Calculated properties

the gas-phase dissociative electron attachment e⁻ + NiMe2(tmeda) → NiMe(tmeda) + CH3⁻ (tmeda: tetramethylethylenediamine) was studied in r2SCAN-D4//ωB97X-D3(BJ) (remark: not checked against measurements), where its 0 K thermochemical limit for the reaction equals 2.23 eV.